When the gas-phase dissociative electron attachment e⁻ + BCl3(SMe2) → BCl2(SMe2) + Cl⁻ is calculated with CCSD(T)//ωB97X-D3(BJ) (remark: not checked against measurements), the thermodynamic threshold energy at 0 K is 1.24 eV.